Crystal & Space group & Case & Functional & Calculated band gap [eV] \\
\hline
MgPb2SnTe4 & P2/m & - & HSE06 hybrid DFT & 0.40 \\
Pd₃W & I4/mmm & using the NbPd₃ cell parameters & HSE06 hybrid DFT & 0.00 \\